First-principles data

The reaction [C4H9S]* + GaMe3 → Me* + [C4H9S]GaMe2 (GaMe3 = trimethylgallium) at a full inhibitor layer of butanethiol (bound by BuSH → C4H9S* + ½ H2; 5.6 per nm²), less one molecule per cell, on clean TiN(100) surface (1.78 nm² cell, gas at 10 Pa) was studied in transition-state theory on r2SCAN+rVV10 (remark: not checked against measurements; from a constrained structure, not a true saddle; in the adsorbed product the ligand only bridges to the surface; the products lie above the transition state; the reference layer relaxed to a lower form; the separated products may be too high; the top may be a constrained point on the way into the layer; with estimated vibrations), where its log10 of the site-normalised net rate (s⁻¹) at 150 °C, parallel reactions not considered equals -13.5, its log10 of the site-normalised net rate (s⁻¹) at 250 °C, parallel reactions not considered equals -9.8 and its log10 of the site-normalised net rate (s⁻¹) at 350 °C, parallel reactions not considered equals -7.3.